When Si incorporated on the Ru sublattice in orthorhombic ruthenium diboride (1/8 substitution) is calculated with DFT-r2SCAN, the density of electronic states g(E) within roughly 0.4 eV on either side of the Fermi level is 0.242 states/eV per atom.
When Ti8PbO9 in R3m (mid pair) is calculated with DFT-r2SCAN, the a-axis length is 8.914 Å, the c is 16.95 Å and the d_min(Pb–Pb) is 5.147 Å.
When Cr2AgS4(001) surface in C2/m (film 15.8 angstroms in thickness) is calculated with DFT-HSE06, the density of electronic states g(E) within roughly 0.2 eV on either side of the Fermi level is 0.129 states/eV per atom, the spin polarization near EF is 96.19 % and the maximum spin magnetic moment on a single atom is 2.893 μ_B.
We ran optPBE-vdW on CmCl3 in P63/m and found that its maximum spin magnetic moment on a single atom is 6.753 μ_B.
We ran DFT-PBEsol on KTiPSe5(001) surface in C2/m (film 13.1 angstroms in thickness) and found that its ionization potential (IP) is 5.5 eV.
We ran DFT-PBEsol on Ni3Sn2(10-11) surface in R-3m (film 4.4 angstroms in thickness) and found that its surface energy γ is 1.3 J m-2.
When IrRh8(001) surface in I4/mmm (film 5.7 angstroms in thickness) is calculated with mTASK, the density of electronic states g(E) within roughly 0.2 eV on either side of the Fermi level is 1.334 states/eV per atom.
We ran vdW-DF2 on Pb incorporated on the Bi sublattice in bismuth oxytelluride in I4/mmm (1/10 substitution) and found that its calculated HOMO-LUMO gap is 0.000 eV.
When Al2MoO6 in P42/mnm is calculated with DFT-PBEsol (remark: doubtful), the mean clamped-ion dielectric constant is 5.794 and the zero-frequency electronic refractive index (directional average) is 2.407.
When Li substituting for Zn in Ag3ZnIn3 in P63/mmc (1 in 4) is calculated with DFT-r2SCAN (remark: doubtful: the k-mesh, or the interpolation on it, may be too coarse), the a-axis length is 8.526 Å, the c is 4.516 Å and the doped-site bond distance d_avg, averaged over the 9 nearest neighbours is 2.785 Å.
When vanadium incorporated on the S sublattice in beta-gallium(II) sulfide in P63/mmc (1/16 substitution) is calculated with DFT (LDA) (remark: doubtful: the moment doesn't fit the electron count, so bands are partly filled on this k-mesh), the net spin magnetisation per cell is 3.875 μ_B and the maximum spin magnetic moment on a single atom is 2.652 μ_B.
When In4Ga3As2Sb5 in P1 is calculated with DFT-PBEsol, the a-axis length is 4.012 Å, the b-axis lattice constant is 9.047 Å and the c is 10.31 Å.
We ran rev-vdW-DF2 on ZrTiPt2Si2 in Pmc21 and found that its density of electronic states g(E) within roughly 0.4 eV on either side of the Fermi level is 0.378 states/eV per atom.
We ran DFT-HSE06 on Mo3Cr in Pm-3n and found that its density of electronic states g(E) within roughly 0.4 eV on either side of the Fermi level is 0.449 states/eV per atom.
We ran PBEsol+DMFT on cubic Laves phase NbCo2 and found that its max. long-lived d moment (PM state) is 0.249 μ_B and its largest instantaneous d-electron local moment is 1.755 μ_B.
When Zn incorporated on the Si sublattice in Cu2CdSiSe4 in Pmn21 (1/4 substitution) is calculated with DFT-r2SCAN, the calculated largest energy gap near the Fermi level is 0.881 eV and the calculated HOMO-LUMO gap is 0.000 eV.
We ran DFT-r2SCAN on InGaAl3As5(010) surface in Cm (film 4.1 angstroms in thickness) and found that its electron affinity χ is 3.6 eV.
We ran r²SCAN+D3(BJ)-ATM on a neutral S interstitial in NbW3S7Se in Cm (24-atom simulation cell) (remark: doubtful: the cells may differ in a second way, such as a distortion that only some of them made, so their differences needn't come from the stated change) and found that its density of electronic states g(E) within roughly 0.4 eV on either side of the Fermi level is 0.226 states/eV per atom.
When a neutral Sn vacancy defect in Ba4SrSn3O12 in Im-3m (40-atom simulation cell, with respect to the elemental phases) is calculated with MS1 (remark: doubtful: it includes the strain energy of another functional's geometry), the defect formation enthalpy ΔHf is 11.8 eV.
When Ta incorporated on the Hf sublattice in a sheet of HfSHBr (1/9 substitution) is calculated with PBEsol+SOC (remark: doubtful: the moment doesn't fit the electron count, so bands are partly filled on this k-mesh), the net spin magnetisation per cell is 0.835 μ_B, the maximum spin magnetic moment on a single atom is 0.418 μ_B and the maximum magnitude of the site-projected orbital moment is 0.052 μ_B.
We ran SevenNet-0 (machine-learned potential) on B substituting for Al (site 3 of 5) in InGa2Al5P8 in Pm (1 in 10) and found that its substitution energy is 1.9 eV.
We ran SevenNet-0 (machine-learned potential) on Sc6SiTe5(010) surface in C2/m (film 12.2 angstroms in thickness) and found that its surface energy γ is 0.6 J m-2.
We ran DFT (LDA) on a neutral Te vacancy defect in KCrSeTe in R3m (28-atom simulation cell) and found that its net spin magnetisation per cell is 23 μ_B and its maximum spin magnetic moment on a single atom is 3.874 μ_B.
We ran DFT-HSE06 on HgAlGaTe2Se2 in P1 and found that its formation energy per atom is -0.6 eV per atom.